At the r2SCAN+rVV10 level, a Zr atom (bonded to 3 N and 5 C) of intact adsorbed ZrCp(NMe2)3 on bare (110) face of RuAl (1.00 nm⁻² coverage) shows a smallest bonded Zr–N distance of 2.17 Å, a longest Zr-N bond distance of 2.22 Å, a smallest bonded Zr–C distance of 2.59 Å, a longest Zr-C bond distance of 2.69 Å and a vertical position with respect to the top non-H surface atom prior to adsorption of 2.8 Å.
At the r2SCAN+rVV10 level, a Zr atom (bonded to 4 N, and to 3 Rh of the surface) of intact adsorbed Zr(NMe2)4 on adsorbate-free Rh (111) facet (1.01 nm⁻² coverage) shows a smallest bonded Zr–N distance of 2.11 Å, a longest Zr-N bond distance of 2.17 Å, a shortest adsorbate–surface Zr–Rh distance of 2.77 Å, a maximum bond length r$_{max}$(Zr–Rh_surf) of 2.83 Å and a vertical position with respect to the top non-H surface atom prior to adsorption of 2.5 Å.
At the r2SCAN+rVV10 level, a Zr atom (in C11H24N3Zr; bonded to 3 N and 5 C, and to O of the surface) of reacted ZrCp(NMe2)3 (turned into C11H24N3Zr (with H from the slab, on O)) on OH-terminated α-cristobalite SiO$_2$(101) bearing 4.9 single Si–OH groups per square nanometer (0.61 nm⁻² coverage) (remark: other products may be lower) shows a smallest bonded Zr–N distance of 2.06 Å, a longest Zr-N bond distance of 2.50 Å, a smallest bonded Zr–C distance of 2.51 Å, a longest Zr-C bond distance of 2.55 Å, an adsorbate–substrate bond distance d(Zr–O) of 2.06 Å and a vertical position with respect to the top non-H surface atom prior to adsorption of 2.1 Å.
According to r2SCAN+rVV10, a Zr atom (bonded to 3 N and 5 C, and to O of the surface) of intact adsorbed ZrCp(NMe2)3 on HfO$_2$ (amorphous, 6.7 surface OH per nm²) (0.84 nm⁻² coverage) (remark: one small patch, and a learned potential made the glass; a bond of the surface opens) has a smallest bonded Zr–N distance of 2.08 Å, a longest Zr-N bond distance of 2.36 Å, a smallest bonded Zr–C distance of 2.52 Å, a longest Zr-C bond distance of 2.72 Å, an adsorbate–substrate bond distance d(Zr–O) of 2.14 Å and a vertical position with respect to the top non-H surface atom prior to adsorption of 2.0 Å.